Relaxed structures from a DFT study of these cases:
- a 2-atom Al cluster on bare rutile TiO2(110)
- a single Al adatom on bare rutile TiO2(110)
- a 3-atom Al cluster on bare rutile TiO2(110)
- a 4-atom Al cluster on bare rutile TiO2(110)
- a 5-atom Al cluster on bare rutile TiO2(110)
- a 6-atom Al cluster on bare rutile TiO2(110)

They can include metastable forms and reference structures, such as a clean host or a free molecule. Learned potentials proposed many of the starting structures, and made any amorphous part.

A slab (Al6H12O78Ti36), relaxed in r2SCAN+rVV10 with the first 54 atoms held:
132
Lattice="10.9719 0 0 3.3121 10.4601 0 0 0 28.6" pbc="T T F"
H 0.693 0.504 2
H 3.074 2.247 2
H 5.455 3.991 2
H 7.836 5.734 2
H 10.216 7.477 2
H 12.597 9.221 2
H 6.2 1.511 2.433
O 2.484 1.582 2.391
O 4.865 3.325 2.391
H 8.581 3.255 2.433
H 10.962 4.998 2.433
O 7.245 5.068 2.391
H 2.371 6.741 2.433
O 9.626 6.812 2.391
H 4.751 8.485 2.433
O 12.007 8.555 2.391
H 7.132 10.228 2.433
O 3.415 10.298 2.391
O 6.676 0.872 3.001
O 9.057 2.615 3.001
O 11.438 4.358 3.001
O 2.846 6.102 3.001
O 5.227 7.845 3.001
O 7.608 9.588 3.001
Ti 0 0 4.27
Ti 5.486 0 4.27
O 9.032 0.152 4.27
O 4.321 1.591 4.27
Ti 2.381 1.743 4.27
Ti 7.867 1.743 4.27
O 11.413 1.895 4.27
O 6.701 3.335 4.27
Ti 4.761 3.487 4.27
Ti 10.247 3.487 4.27
O 2.821 3.639 4.27
O 9.082 5.078 4.27
Ti 1.656 5.23 4.27
Ti 7.142 5.23 4.27
O 5.202 5.382 4.27
O 11.463 6.822 4.27
Ti 4.037 6.973 4.27
Ti 9.523 6.973 4.27
O 7.583 7.125 4.27
O 2.871 8.565 4.27
Ti 6.417 8.717 4.27
Ti 11.903 8.717 4.27
O 9.964 8.869 4.27
O 5.252 10.308 4.27
O 6.676 0.872 5.538
O 9.057 2.615 5.538
O 11.438 4.358 5.538
O 2.846 6.102 5.538
O 5.227 7.845 5.538
O 7.608 9.588 5.538
O 2.403 1.731 6.318
O 4.795 3.485 6.331
O 7.158 5.219 6.336
O 9.527 6.955 6.33
O 11.916 8.706 6.319
O 3.33 10.449 6.321
Ti 6.673 0.849 7.53
Ti 1.219 0.876 7.475
Ti 3.601 2.622 7.49
Ti 9.063 2.605 7.49
O 2.429 4.185 7.535
Ti 5.976 4.354 7.524
Ti 11.462 4.361 7.522
Ti 2.849 6.085 7.528
Ti 8.34 6.086 7.515
O 11.879 6.257 7.549
Ti 5.245 7.835 7.491
Ti 10.713 7.826 7.491
Ti 7.632 9.594 7.525
Ti 13.099 9.57 7.473
O 8.641 0.701 7.584
O 4.742 1.036 7.57
O 11.014 2.44 7.578
O 7.121 2.767 7.607
O 9.504 4.51 7.594
O 4.806 5.933 7.582
O 7.189 7.676 7.591
O 3.295 8.002 7.587
O 9.569 9.408 7.558
O 5.67 9.743 7.597
O 2.401 1.747 8.877
O 4.767 3.482 8.903
O 7.155 5.225 8.916
O 9.541 6.966 8.904
O 11.908 8.703 8.88
O 3.324 10.453 8.87
O 6.66 0.792 9.632
O 9.068 2.611 9.586
O 11.528 4.374 9.578
O 2.791 6.062 9.582
O 5.245 7.826 9.584
O 7.657 9.646 9.627
Ti 7.924 1.589 10.649
Ti 6.394 8.849 10.636
Ti 3.327 10.451 10.636
Ti 2.445 1.763 10.677
Ti 4.674 3.409 10.707
Ti 10.455 3.426 10.658
Ti 7.152 5.219 10.735
Ti 3.859 7.02 10.671
Ti 9.632 7.03 10.705
Ti 11.864 8.677 10.678
O 9.087 0.149 11.005
O 11.42 1.836 10.998
O 2.888 8.606 11
O 5.224 10.289 10.996
O 4.318 1.547 11.132
O 6.694 3.319 11.08
O 9.086 5.069 11.076
Ti 1.675 5.227 11.135
O 5.223 5.369 11.075
O 11.503 6.829 11.146
O 7.612 7.12 11.084
O 9.992 8.891 11.142
O 2.808 3.609 11.15
Ti 8.814 10.451 11.195
O 6.745 1.049 12.203
O 11.185 4.308 12.211
O 3.126 6.126 12.217
O 7.56 9.394 12.2
O 8.864 2.796 12.372
O 5.433 7.637 12.37
Al 7.091 2.751 12.861
Al 9.483 4.474 12.854
Al 4.833 5.95 12.855
Al 7.203 7.702 12.863
Al 6.082 4.443 14.416
Al 8.1 5.906 14.372

A slab (Al6H12O78Ti36, net moment 4.6 μB), relaxed in r2SCAN+rVV10 with the first 54 atoms held:
132
Lattice="10.9719 0 0 3.3121 10.4601 0 0 0 28.6" pbc="T T F"
H 0.693 0.504 2
H 3.074 2.247 2
H 5.455 3.991 2
H 7.836 5.734 2
H 10.216 7.477 2
H 12.597 9.221 2
H 6.2 1.511 2.433
O 2.484 1.582 2.391
O 4.865 3.325 2.391
H 8.581 3.255 2.433
H 10.962 4.998 2.433
O 7.245 5.068 2.391
H 2.371 6.741 2.433
O 9.626 6.812 2.391
H 4.751 8.485 2.433
O 12.007 8.555 2.391
H 7.132 10.228 2.433
O 3.415 10.298 2.391
O 6.676 0.872 3.001
O 9.057 2.615 3.001
O 11.438 4.358 3.001
O 2.846 6.102 3.001
O 5.227 7.845 3.001
O 7.608 9.588 3.001
Ti 0 0 4.27
Ti 5.486 0 4.27
O 9.032 0.152 4.27
O 4.321 1.591 4.27
Ti 2.381 1.743 4.27
Ti 7.867 1.743 4.27
O 11.413 1.895 4.27
O 6.701 3.335 4.27
Ti 4.761 3.487 4.27
Ti 10.247 3.487 4.27
O 2.821 3.639 4.27
O 9.082 5.078 4.27
Ti 1.656 5.23 4.27
Ti 7.142 5.23 4.27
O 5.202 5.382 4.27
O 11.463 6.822 4.27
Ti 4.037 6.973 4.27
Ti 9.523 6.973 4.27
O 7.583 7.125 4.27
O 2.871 8.565 4.27
Ti 6.417 8.717 4.27
Ti 11.903 8.717 4.27
O 9.964 8.869 4.27
O 5.252 10.308 4.27
O 6.676 0.872 5.538
O 9.057 2.615 5.538
O 11.438 4.358 5.538
O 2.846 6.102 5.538
O 5.227 7.845 5.538
O 7.608 9.588 5.538
O 2.4 1.73 6.306
O 4.786 3.478 6.294
O 7.161 5.22 6.307
O 9.537 6.959 6.294
O 11.923 8.707 6.307
O 3.331 10.449 6.313
Ti 1.219 0.87 7.465
Ti 3.607 2.621 7.476
Ti 9.065 2.619 7.521
Ti 5.966 4.347 7.479
Ti 8.354 6.096 7.479
Ti 5.245 7.822 7.52
Ti 10.711 7.825 7.475
Ti 13.101 9.576 7.465
O 8.641 0.704 7.567
Ti 6.692 0.854 7.576
O 4.747 1.025 7.574
O 11.01 2.439 7.565
O 7.126 2.765 7.572
O 2.424 4.189 7.559
Ti 11.46 4.343 7.579
O 9.501 4.505 7.563
O 4.81 5.938 7.552
Ti 2.851 6.1 7.58
O 11.886 6.252 7.572
O 7.186 7.679 7.562
O 3.301 8.002 7.577
O 9.565 9.418 7.562
Ti 7.616 9.589 7.574
O 5.672 9.739 7.577
O 2.392 1.742 8.841
O 4.787 3.495 8.816
O 9.523 6.957 8.816
O 11.919 8.708 8.842
O 7.155 5.225 8.885
O 3.326 10.453 8.868
O 6.699 0.846 9.604
O 9.057 2.634 9.589
O 11.436 4.349 9.585
O 2.882 6.074 9.583
O 5.258 7.808 9.586
O 7.621 9.591 9.607
Ti 2.404 1.736 10.64
Ti 4.618 3.369 10.648
Ti 9.694 7.077 10.647
Ti 11.911 8.708 10.64
Ti 3.328 10.45 10.647
Ti 7.156 5.22 10.67
Ti 7.955 1.671 10.8
Ti 6.351 8.762 10.798
Ti 10.36 3.422 10.857
Ti 3.954 7.016 10.865
O 9.088 0.145 11.014
O 11.421 1.844 11.032
Ti 1.681 5.229 10.97
O 2.894 8.597 11.034
O 5.229 10.296 11.012
Ti 8.807 10.446 10.995
O 4.273 1.515 11.066
O 6.69 3.345 11.115
O 2.752 3.58 11.077
O 9.077 5.107 11.126
O 5.236 5.338 11.134
O 11.56 6.859 11.072
O 7.623 7.099 11.118
O 10.045 8.928 11.072
O 6.58 1.068 12.193
O 9.063 2.591 12.182
O 11.258 4.524 12.221
O 3.052 5.906 12.233
O 5.254 7.856 12.187
O 7.74 9.376 12.197
Al 6.152 2.712 12.852
Al 4.497 5.005 12.881
Al 9.821 5.434 12.872
Al 8.163 7.729 12.854
Al 8.474 3.405 13.668
Al 5.841 7.037 13.672

A slab (Al6H12O78Ti36, net moment 7.5 μB), relaxed in r2SCAN+rVV10 with the first 54 atoms held:
132
Lattice="10.9719 0 0 3.3121 10.4601 0 0 0 28.6" pbc="T T F"
H 0.693 0.504 2
H 3.074 2.247 2
H 5.455 3.991 2
H 7.836 5.734 2
H 10.216 7.477 2
H 12.597 9.221 2
H 6.2 1.511 2.433
O 2.484 1.582 2.391
O 4.865 3.325 2.391
H 8.581 3.255 2.433
H 10.962 4.998 2.433
O 7.245 5.068 2.391
H 2.371 6.741 2.433
O 9.626 6.812 2.391
H 4.751 8.485 2.433
O 12.007 8.555 2.391
H 7.132 10.228 2.433
O 3.415 10.298 2.391
O 6.676 0.872 3.001
O 9.057 2.615 3.001
O 11.438 4.358 3.001
O 2.846 6.102 3.001
O 5.227 7.845 3.001
O 7.608 9.588 3.001
Ti 0 0 4.27
Ti 5.486 0 4.27
O 9.032 0.152 4.27
O 4.321 1.591 4.27
Ti 2.381 1.743 4.27
Ti 7.867 1.743 4.27
O 11.413 1.895 4.27
O 6.701 3.335 4.27
Ti 4.761 3.487 4.27
Ti 10.247 3.487 4.27
O 2.821 3.639 4.27
O 9.082 5.078 4.27
Ti 1.656 5.23 4.27
Ti 7.142 5.23 4.27
O 5.202 5.382 4.27
O 11.463 6.822 4.27
Ti 4.037 6.973 4.27
Ti 9.523 6.973 4.27
O 7.583 7.125 4.27
O 2.871 8.565 4.27
Ti 6.417 8.717 4.27
Ti 11.903 8.717 4.27
O 9.964 8.869 4.27
O 5.252 10.308 4.27
O 6.676 0.872 5.538
O 9.057 2.615 5.538
O 11.438 4.358 5.538
O 2.846 6.102 5.538
O 5.227 7.845 5.538
O 7.608 9.588 5.538
O 2.395 1.699 6.33
O 4.799 3.45 6.314
O 7.174 5.196 6.313
O 9.551 6.942 6.311
O 11.939 8.694 6.31
O 3.361 10.441 6.333
O 8.643 0.694 7.524
Ti 1.217 0.851 7.534
Ti 6.712 0.865 7.524
Ti 3.595 2.585 7.469
Ti 9.081 2.586 7.53
O 2.435 4.175 7.514
Ti 5.972 4.34 7.479
Ti 11.474 4.347 7.548
Ti 2.852 6.07 7.541
Ti 8.357 6.078 7.484
O 7.195 7.665 7.512
Ti 5.261 7.816 7.532
Ti 10.726 7.836 7.456
Ti 7.62 9.556 7.507
Ti 13.134 9.576 7.477
O 4.754 1.002 7.614
O 11.029 2.437 7.594
O 7.144 2.762 7.599
O 9.519 4.492 7.632
O 4.803 5.92 7.566
O 11.888 6.245 7.572
O 3.308 7.987 7.633
O 9.572 9.415 7.564
O 5.681 9.721 7.608
O 7.137 5.261 8.848
O 11.903 8.726 8.836
O 10.941 0.014 8.922
O 2.426 1.732 8.892
O 4.758 3.474 8.87
O 9.514 7 8.883
O 6.774 0.861 9.605
O 9.098 2.459 9.643
O 11.6 4.338 9.59
O 2.813 5.984 9.589
O 5.36 7.797 9.614
O 7.63 9.449 9.607
Ti 8.859 10.384 10.545
Ti 10.498 3.368 10.639
Ti 7.18 5.182 10.635
Ti 3.925 6.993 10.618
Ti 11.985 8.568 10.604
Ti 2.421 1.719 10.697
Ti 4.726 3.447 10.667
Ti 9.603 6.968 10.684
Ti 14.274 10.438 10.738
O 9.155 5.016 10.943
O 2.894 8.514 10.948
O 6.673 3.308 11.038
Ti 6.317 8.676 11.039
Ti 7.936 1.931 11.053
O 11.491 1.853 11.1
O 5.241 5.351 11.123
O 11.518 6.806 11.12
O 5.285 10.276 11.086
O 4.367 1.506 11.207
O 2.849 3.549 11.226
Ti 1.738 5.177 11.187
O 10.086 8.928 11.153
O 7.679 7.01 11.464
O 12.221 10.394 11.548
O 6.568 0.904 12.243
O 9.05 2.802 12.24
O 11.197 4.368 12.231
O 5.207 7.768 12.179
O 3.194 6.066 12.264
O 7.771 9.643 12.252
Al 9.451 4.519 12.726
Al 10.802 9.913 12.712
Al 4.962 6.092 12.818
Al 4.833 0.928 12.982
Al 7.64 6.414 13.369
Al 8.537 8.847 13.749

A slab (Al6H12O78Ti36, net moment 5.6 μB), relaxed in r2SCAN+rVV10 with the first 54 atoms held:
132
Lattice="10.9719 0 0 3.3121 10.4601 0 0 0 28.6" pbc="T T F"
H 0.693 0.504 2
H 3.074 2.247 2
H 5.455 3.991 2
H 7.836 5.734 2
H 10.216 7.477 2
H 12.597 9.221 2
H 6.2 1.511 2.433
O 2.484 1.582 2.391
O 4.865 3.325 2.391
H 8.581 3.255 2.433
H 10.962 4.998 2.433
O 7.245 5.068 2.391
H 2.371 6.741 2.433
O 9.626 6.812 2.391
H 4.751 8.485 2.433
O 12.007 8.555 2.391
H 7.132 10.228 2.433
O 3.415 10.298 2.391
O 6.676 0.872 3.001
O 9.057 2.615 3.001
O 11.438 4.358 3.001
O 2.846 6.102 3.001
O 5.227 7.845 3.001
O 7.608 9.588 3.001
Ti 0 0 4.27
Ti 5.486 0 4.27
O 9.032 0.152 4.27
O 4.321 1.591 4.27
Ti 2.381 1.743 4.27
Ti 7.867 1.743 4.27
O 11.413 1.895 4.27
O 6.701 3.335 4.27
Ti 4.761 3.487 4.27
Ti 10.247 3.487 4.27
O 2.821 3.639 4.27
O 9.082 5.078 4.27
Ti 1.656 5.23 4.27
Ti 7.142 5.23 4.27
O 5.202 5.382 4.27
O 11.463 6.822 4.27
Ti 4.037 6.973 4.27
Ti 9.523 6.973 4.27
O 7.583 7.125 4.27
O 2.871 8.565 4.27
Ti 6.417 8.717 4.27
Ti 11.903 8.717 4.27
O 9.964 8.869 4.27
O 5.252 10.308 4.27
O 6.676 0.872 5.538
O 9.057 2.615 5.538
O 11.438 4.358 5.538
O 2.846 6.102 5.538
O 5.227 7.845 5.538
O 7.608 9.588 5.538
O 2.4 1.732 6.318
O 4.783 3.477 6.316
O 7.168 5.224 6.319
O 9.541 6.963 6.322
O 11.915 8.701 6.32
O 3.329 10.448 6.316
O 8.632 0.702 7.542
Ti 1.199 0.858 7.477
Ti 6.698 0.873 7.521
Ti 3.597 2.614 7.477
Ti 9.061 2.597 7.522
Ti 5.977 4.357 7.49
Ti 11.445 4.357 7.494
O 4.808 5.936 7.54
Ti 2.871 6.098 7.52
Ti 8.35 6.095 7.497
Ti 5.228 7.831 7.522
Ti 10.73 7.838 7.498
Ti 7.626 9.572 7.494
Ti 13.103 9.575 7.49
O 4.744 1.017 7.597
O 11.017 2.452 7.584
O 7.129 2.768 7.553
O 2.42 4.19 7.584
O 9.506 4.501 7.589
O 11.894 6.25 7.588
O 7.179 7.678 7.577
O 3.292 7.993 7.552
O 9.568 9.428 7.578
O 5.681 9.738 7.596
O 2.394 1.739 8.864
O 4.787 3.491 8.872
O 7.157 5.226 8.885
O 9.536 6.968 8.881
O 11.915 8.71 8.885
O 3.313 10.446 8.872
O 6.744 0.925 9.604
O 9.025 2.538 9.603
O 11.435 4.373 9.6
O 2.941 6.118 9.6
O 5.166 7.804 9.601
O 7.645 9.549 9.6
Ti 5.497 0.161 10.647
Ti 2.397 1.735 10.641
Ti 10.268 3.305 10.649
Ti 1.836 5.166 10.648
Ti 6.269 8.761 10.648
Ti 4.827 3.515 10.677
Ti 7.094 5.175 10.696
Ti 9.538 6.965 10.679
Ti 11.983 8.755 10.696
Ti 14.249 10.415 10.677
O 4.294 1.58 10.999
O 11.472 1.887 11.004
O 2.823 3.589 11.003
O 5.282 10.339 10.998
O 9.06 0.159 11.134
O 6.706 3.309 11.129
O 9.077 5.048 11.129
O 5.2 5.366 11.135
O 11.503 6.825 11.128
O 7.574 7.103 11.131
O 2.906 8.563 11.129
O 10.001 8.88 11.131
Ti 7.882 1.734 11.166
Ti 4.053 6.964 11.162
O 6.604 0.682 12.219
O 9.159 2.788 12.22
O 2.659 6.064 12.219
O 5.446 7.866 12.22
O 11.279 4.583 12.448
O 7.798 9.346 12.448
Al 9.51 4.457 12.886
Al 11.935 6.231 12.885
Al 7.142 7.699 12.886
Al 9.566 9.474 12.886
Al 8.529 6.226 14.449
Al 10.55 7.705 14.449

A slab (Al6H12O78Ti36, net moment 5.5 μB), relaxed in r2SCAN+rVV10 with the first 54 atoms held:
132
Lattice="10.9719 0 0 3.3121 10.4601 0 0 0 28.6" pbc="T T F"
H 0.693 0.504 2
H 3.074 2.247 2
H 5.455 3.991 2
H 7.836 5.734 2
H 10.216 7.477 2
H 12.597 9.221 2
H 6.2 1.511 2.433
O 2.484 1.582 2.391
O 4.865 3.325 2.391
H 8.581 3.255 2.433
H 10.962 4.998 2.433
O 7.245 5.068 2.391
H 2.371 6.741 2.433
O 9.626 6.812 2.391
H 4.751 8.485 2.433
O 12.007 8.555 2.391
H 7.132 10.228 2.433
O 3.415 10.298 2.391
O 6.676 0.872 3.001
O 9.057 2.615 3.001
O 11.438 4.358 3.001
O 2.846 6.102 3.001
O 5.227 7.845 3.001
O 7.608 9.588 3.001
Ti 0 0 4.27
Ti 5.486 0 4.27
O 9.032 0.152 4.27
O 4.321 1.591 4.27
Ti 2.381 1.743 4.27
Ti 7.867 1.743 4.27
O 11.413 1.895 4.27
O 6.701 3.335 4.27
Ti 4.761 3.487 4.27
Ti 10.247 3.487 4.27
O 2.821 3.639 4.27
O 9.082 5.078 4.27
Ti 1.656 5.23 4.27
Ti 7.142 5.23 4.27
O 5.202 5.382 4.27
O 11.463 6.822 4.27
Ti 4.037 6.973 4.27
Ti 9.523 6.973 4.27
O 7.583 7.125 4.27
O 2.871 8.565 4.27
Ti 6.417 8.717 4.27
Ti 11.903 8.717 4.27
O 9.964 8.869 4.27
O 5.252 10.308 4.27
O 6.676 0.872 5.538
O 9.057 2.615 5.538
O 11.438 4.358 5.538
O 2.846 6.102 5.538
O 5.227 7.845 5.538
O 7.608 9.588 5.538
O 2.406 1.735 6.316
O 4.794 3.484 6.326
O 7.161 5.22 6.327
O 9.526 6.956 6.326
O 11.914 8.704 6.316
O 3.33 10.449 6.317
Ti 1.218 0.875 7.472
Ti 6.679 0.854 7.529
Ti 3.601 2.62 7.487
Ti 9.067 2.611 7.493
O 2.426 4.193 7.538
Ti 5.978 4.357 7.517
Ti 11.461 4.358 7.522
Ti 2.848 6.088 7.527
Ti 8.339 6.087 7.515
O 11.883 6.25 7.55
Ti 5.242 7.831 7.494
Ti 10.714 7.829 7.488
Ti 7.627 9.59 7.525
Ti 13.099 9.573 7.472
O 8.632 0.707 7.579
O 4.749 1.025 7.563
O 11.01 2.446 7.573
O 7.124 2.758 7.597
O 9.51 4.505 7.589
O 4.8 5.939 7.578
O 7.186 7.685 7.586
O 3.3 7.997 7.584
O 9.561 9.419 7.553
O 5.678 9.737 7.59
O 2.404 1.749 8.871
O 4.767 3.484 8.896
O 7.155 5.226 8.906
O 9.542 6.966 8.898
O 11.904 8.701 8.874
O 3.324 10.455 8.861
O 6.659 0.792 9.625
O 9.068 2.611 9.584
O 11.526 4.372 9.579
O 2.793 6.066 9.582
O 5.246 7.824 9.582
O 7.659 9.644 9.619
Ti 7.922 1.588 10.647
Ti 6.396 8.854 10.636
Ti 3.326 10.451 10.633
Ti 2.444 1.763 10.677
Ti 4.676 3.412 10.702
Ti 10.452 3.423 10.66
Ti 7.152 5.217 10.729
Ti 3.864 7.023 10.67
Ti 9.631 7.027 10.702
Ti 11.865 8.678 10.679
O 9.088 0.145 11.004
O 11.423 1.835 10.997
O 2.887 8.606 10.997
O 5.224 10.293 10.995
O 4.315 1.551 11.135
O 6.691 3.317 11.078
O 9.089 5.071 11.074
Ti 1.675 5.225 11.128
O 5.221 5.365 11.073
O 7.618 7.122 11.084
O 9.993 8.885 11.144
O 2.807 3.608 11.155
O 11.502 6.83 11.153
Ti 8.815 10.452 11.183
O 6.746 1.048 12.2
O 11.186 4.309 12.207
O 3.127 6.125 12.21
O 7.559 9.394 12.196
O 8.864 2.799 12.372
O 5.434 7.633 12.369
Al 7.09 2.746 12.859
Al 9.482 4.477 12.853
Al 4.835 5.948 12.854
Al 7.206 7.705 12.859
Al 6.088 4.44 14.421
Al 8.098 5.912 14.378

A slab (Al6H12O78Ti36, net moment 0.3 μB), relaxed in r2SCAN+rVV10 with the first 54 atoms held:
132
Lattice="10.9719 0 0 3.3121 10.4601 0 0 0 28.6" pbc="T T F"
H 0.693 0.504 2
H 3.074 2.247 2
H 5.455 3.991 2
H 7.836 5.734 2
H 10.216 7.477 2
H 12.597 9.221 2
H 6.2 1.511 2.433
O 2.484 1.582 2.391
O 4.865 3.325 2.391
H 8.581 3.255 2.433
H 10.962 4.998 2.433
O 7.245 5.068 2.391
H 2.371 6.741 2.433
O 9.626 6.812 2.391
H 4.751 8.485 2.433
O 12.007 8.555 2.391
H 7.132 10.228 2.433
O 3.415 10.298 2.391
O 6.676 0.872 3.001
O 9.057 2.615 3.001
O 11.438 4.358 3.001
O 2.846 6.102 3.001
O 5.227 7.845 3.001
O 7.608 9.588 3.001
Ti 0 0 4.27
Ti 5.486 0 4.27
O 9.032 0.152 4.27
O 4.321 1.591 4.27
Ti 2.381 1.743 4.27
Ti 7.867 1.743 4.27
O 11.413 1.895 4.27
O 6.701 3.335 4.27
Ti 4.761 3.487 4.27
Ti 10.247 3.487 4.27
O 2.821 3.639 4.27
O 9.082 5.078 4.27
Ti 1.656 5.23 4.27
Ti 7.142 5.23 4.27
O 5.202 5.382 4.27
O 11.463 6.822 4.27
Ti 4.037 6.973 4.27
Ti 9.523 6.973 4.27
O 7.583 7.125 4.27
O 2.871 8.565 4.27
Ti 6.417 8.717 4.27
Ti 11.903 8.717 4.27
O 9.964 8.869 4.27
O 5.252 10.308 4.27
O 6.676 0.872 5.538
O 9.057 2.615 5.538
O 11.438 4.358 5.538
O 2.846 6.102 5.538
O 5.227 7.845 5.538
O 7.608 9.588 5.538
O 2.392 1.694 6.272
O 4.829 3.421 6.374
O 7.193 5.195 6.36
O 9.65 6.993 6.422
O 11.907 8.614 6.394
O 3.375 10.43 6.354
Ti 6.614 0.811 7.413
Ti 11.463 4.38 7.362
Ti 2.885 6.11 7.372
Ti 8.521 6.081 7.433
Ti 5.176 7.862 7.414
Ti 13.115 9.46 7.362
Ti 7.678 9.63 7.414
Ti 3.569 2.465 7.485
Ti 9.004 2.65 7.46
Ti 6.082 4.238 7.467
Ti 1.318 0.78 7.587
O 8.603 0.653 7.679
O 11.053 2.47 7.687
O 2.484 4.144 7.684
O 4.809 5.882 7.701
O 7.171 7.668 7.732
O 7.042 2.708 7.828
O 9.515 4.539 7.754
O 3.277 7.993 7.788
O 9.544 9.421 7.815
O 5.708 9.736 7.813
O 4.72 1.029 7.872
O 11.955 6.234 7.971
Ti 10.715 7.885 8.032
O 10.922 0.303 9.114
O 2.231 2.005 9.127
O 6.864 5.287 9.119
O 9.109 6.943 9.102
O 12.09 9.061 9.076
O 4.553 3.712 9.179
Al 8.847 0.482 9.476
Al 11.112 2.332 9.491
Al 2.674 3.878 9.541
Al 4.956 5.653 9.506
Al 7.296 7.436 9.533
O 9.303 2.286 9.674
O 11.77 4.159 9.665
O 2.982 5.734 9.703
Al 12.115 5.979 9.774
O 5.441 7.408 9.842
O 7.085 0.669 10.057
O 7.644 9.159 10.102
Ti 9.842 6.712 10.944
Ti 12.104 8.368 10.942
Ti 7.434 4.954 11.034
Ti 3.541 10.194 11.015
O 4.516 1.339 11.066
Ti 2.57 1.414 11.105
Ti 5.04 3.131 11.098
O 9.246 0.004 11.224
O 11.467 1.9 11.211
O 5.266 5.2 11.238
O 7.707 6.863 11.248
Ti 9.07 10.132 11.188
O 2.931 3.468 11.314
O 10.191 8.594 11.339
O 9.382 4.8 11.428
O 3.088 8.275 11.377
O 6.934 3.159 11.481
O 11.845 6.336 11.543
O 5.364 10.107 11.671
Ti 7.883 1.486 11.754
Ti 6.683 8.714 11.812
Ti 4.304 6.893 11.882
Ti 10.331 3.281 12.062
Ti 1.974 4.878 12.437
O 6.709 0.585 12.615
O 7.949 9.494 12.658
O 5.551 7.646 12.845
O 9.146 2.277 12.883
O 3.3 5.968 13.043
O 11.528 3.944 13.189

A slab (Al6H12O78Ti36, net moment 4.3 μB), relaxed in PBEsol with the first 54 atoms held:
132
Lattice="10.9719 0 0 3.3121 10.4601 0 0 0 28.6" pbc="T T F"
H 0.693 0.504 2
H 3.074 2.247 2
H 5.455 3.991 2
H 7.836 5.734 2
H 10.216 7.477 2
H 12.597 9.221 2
H 6.2 1.511 2.433
O 2.484 1.582 2.391
O 4.865 3.325 2.391
H 8.581 3.255 2.433
H 10.962 4.998 2.433
O 7.245 5.068 2.391
H 2.371 6.741 2.433
O 9.626 6.812 2.391
H 4.751 8.485 2.433
O 12.007 8.555 2.391
H 7.132 10.228 2.433
O 3.415 10.298 2.391
O 6.676 0.872 3.001
O 9.057 2.615 3.001
O 11.438 4.358 3.001
O 2.846 6.102 3.001
O 5.227 7.845 3.001
O 7.608 9.588 3.001
Ti 0 0 4.27
Ti 5.486 0 4.27
O 9.032 0.152 4.27
O 4.321 1.591 4.27
Ti 2.381 1.743 4.27
Ti 7.867 1.743 4.27
O 11.413 1.895 4.27
O 6.701 3.335 4.27
Ti 4.761 3.487 4.27
Ti 10.247 3.487 4.27
O 2.821 3.639 4.27
O 9.082 5.078 4.27
Ti 1.656 5.23 4.27
Ti 7.142 5.23 4.27
O 5.202 5.382 4.27
O 11.463 6.822 4.27
Ti 4.037 6.973 4.27
Ti 9.523 6.973 4.27
O 7.583 7.125 4.27
O 2.871 8.565 4.27
Ti 6.417 8.717 4.27
Ti 11.903 8.717 4.27
O 9.964 8.869 4.27
O 5.252 10.308 4.27
O 6.676 0.872 5.538
O 9.057 2.615 5.538
O 11.438 4.358 5.538
O 2.846 6.102 5.538
O 5.227 7.845 5.538
O 7.608 9.588 5.538
O 2.398 1.732 6.314
O 4.786 3.478 6.299
O 7.16 5.221 6.315
O 9.54 6.959 6.299
O 11.925 8.707 6.315
O 3.331 10.451 6.318
Ti 1.214 0.867 7.472
Ti 3.603 2.618 7.473
Ti 9.064 2.62 7.513
Ti 5.964 4.344 7.476
Ti 8.358 6.101 7.476
Ti 5.246 7.822 7.512
Ti 10.716 7.831 7.474
Ti 13.106 9.58 7.472
O 8.642 0.705 7.565
Ti 6.693 0.852 7.567
O 4.746 1.026 7.579
O 11.011 2.441 7.564
O 7.126 2.765 7.575
O 2.427 4.191 7.561
Ti 11.461 4.343 7.563
O 9.504 4.507 7.571
O 4.807 5.936 7.557
Ti 2.848 6.103 7.563
O 11.885 6.252 7.574
O 7.186 7.678 7.56
O 3.301 8.002 7.579
O 9.565 9.418 7.562
Ti 7.613 9.591 7.566
O 5.67 9.739 7.582
O 4.787 3.491 8.822
O 9.525 6.958 8.823
O 2.394 1.739 8.855
O 7.156 5.225 8.892
O 11.918 8.709 8.855
O 3.327 10.453 8.871
O 6.695 0.846 9.605
O 9.063 2.62 9.595
O 11.463 4.344 9.602
O 2.856 6.09 9.602
O 5.255 7.816 9.595
O 7.622 9.59 9.605
Ti 2.386 1.725 10.646
Ti 4.62 3.363 10.641
Ti 9.697 7.077 10.641
Ti 11.93 8.715 10.646
Ti 7.158 5.22 10.664
Ti 3.329 10.45 10.654
Ti 7.947 1.65 10.816
Ti 10.338 3.398 10.841
Ti 3.978 7.039 10.839
Ti 6.371 8.788 10.815
O 9.081 0.139 11.046
Ti 1.672 5.218 10.957
O 2.893 8.589 11.045
O 5.236 10.3 11.039
Ti 8.815 10.449 10.979
O 4.274 1.527 11.071
O 11.424 1.851 11.051
O 6.689 3.352 11.109
O 2.768 3.583 11.079
O 9.076 5.107 11.114
O 5.241 5.332 11.116
O 11.55 6.856 11.074
O 7.628 7.086 11.112
O 10.044 8.911 11.079
O 6.582 1.067 12.199
O 9.069 2.607 12.187
O 11.283 4.516 12.202
O 3.033 5.925 12.201
O 5.247 7.833 12.187
O 7.733 9.372 12.199
Al 6.13 2.714 12.846
Al 8.186 7.726 12.848
Al 4.462 4.991 12.852
Al 9.853 5.449 12.853
Al 8.442 3.464 13.635
Al 5.873 6.976 13.634
